Calculated properties

With r2SCAN meta-GGA, we obtain for a Li dopant on a Hf site in monoclinic HfO₂ (#14) (total magnetic moment 1 μB for q = -2 and 0 μB for q = -3) (remark: one charge is never the lowest (negative U); the host also self-traps holes; such energies were too low in their lab check) a vertical optical ionization energy, hole to the valence band, initial charge state -2 of 1.90 eV.